Task: estimate the HSE result for ordered AuInS1.5Se0.5 (C2).
Answer: ΔE_f -0.4 eV atom⁻¹

Q: What does B1WC give for ordered Mg0.75Hg0.25Te (P-43m)?
A: The atomic volume is 33 Å³/atom.

Q: What does r²SCAN+D3(BJ) give for Zn6ZrO8 (Fm-3m)?
A: The static relative permittivity is 25.

Task: estimate the r²SCAN result for Ag2SiS3 (Cc) (at 8 GPa).
Answer: atomic volume 18 Å³/atom

Q: What does GGA-PBEsol give for Ca2VO4 (I4/mmm)?
A: The net magnetization is 0.1 Bohr magnetons per atom.

Task: estimate the HSE result for Ni2CuGa (P4/mmm) (remark: without LO-TO splitting).
Answer: highest Γ-point phonon frequency 270 cm-1

Task: estimate the HSE result for Mg6Zr2NbPb3 (C2/m).
Answer: ΔE_f -0.1 eV atom⁻¹

Task: estimate the MS-PBEl result for WCo (Pmma).
Answer: electronic density of states near the Fermi level (within about 0.2 eV) 0.811 states/eV per atom and average electron speed at the Fermi level 3.999 10⁵ m/s

Q: What does GGA-PBEsol give for CoAu2AgIn (P3m1)?
A: The C13 is 80.20 GPa, the C33 is 193.5 GPa, the C44 is 29.03 GPa, the largest single-site spin moment (m_max) is 1.344 μB, the polycrystalline Poisson's ratio ν (Hill average) is 0.405 and the polycrystalline longitudinal sound velocity is 3.488 km/s.

Task: estimate the LDA result for GeN2 (Pa-3) (fixed SiN2 cell) (remark: without LO-TO splitting).
Answer: highest Γ-point phonon frequency 1214 cm-1

Task: estimate the HSE result for LaScIn2O6 (R-3).
Answer: conduction-band effective mass 0.41 m0

Task: estimate the PET-OMat-S (machine-learned potential) result for LuCoIrGe2 (I-4m2) (+1.5% biaxial strain in (001), no Poisson relaxation).
Answer: energy difference ΔE with respect to the unstrained lattice 7.033 meV per atom and average in-plane stress (σ_xx + σ_yy)/2 (tensile > 0) 4.361 GPa

Task: estimate the GGA-PBEsol result for CsHF (C2/m) (at 4.5 GPa).
Answer: calculated lowest direct band-gap energy E_dir 5.594 eV

Task: estimate the MACE-MPA-0 (machine-learned potential) result for NiPt5Cu4Ga2 (C2/m).
Answer: Voigt–Reuss–Hill shear modulus 63.37 GPa, Young's modulus (Voigt–Reuss–Hill average) 170.1 GPa, highest Gamma-point phonon wavenumber of the calculated cell 216.8 cm-1, excess enthalpy over a mechanical mixture of Cmmm Ni3Cu2Ga and Cmmm Pt3Cu2Ga -2.785 meV per atom, polycrystalline Poisson's ratio ν (Hill average) 0.342 and polycrystalline longitudinal sound velocity 4.288 km/s

Q: What does GGA-PBEsol give for Au5Pt3 (P4/mmm)?
A: The electronic density of states near the Fermi level (within about 0.2 eV) is 0.518 states/eV per atom, the Voigt–Reuss–Hill shear modulus is 39.14 GPa, the Young's modulus (Voigt–Reuss–Hill average) is 110.7 GPa, the C11 is 275.0 GPa, the C12 is 172.4 GPa and the C13 is 196.5 GPa.

Task: estimate the HSE result for BaPt2Au3 (Cmmm).
Answer: electronic density of states near the Fermi level (within about 0.4 eV) 0.228 states/eV per atom, Voigt–Reuss–Hill shear modulus 49.36 GPa, Young's modulus (Voigt–Reuss–Hill average) 129.7 GPa, highest Gamma-point phonon wavenumber of the calculated cell 179.6 cm-1, excess enthalpy over a mechanical mixture of P6/mmm BaPt5 and P6/mmm BaAu5 -61.96 meV per atom and polycrystalline Poisson's ratio ν (Hill average) 0.314